According to r2SCAN and r2SCAN+rVV10, α-UO$_{2}$(OH)$_{2}$ has a static dielectric constant κ of 9.4. At the r2SCAN and r2SCAN+rVV10 level, Sr2SnSe3 (space group C2/c) shows a static dielectric constant κ of 48.2.